Task: estimate the DFT-r2SCAN result for AuHf2 (I4/mmm) (on the lattice of Hf2Cu).
Answer: softest optical mode frequency at q = 0 (negative if unstable) 106.4 cm-1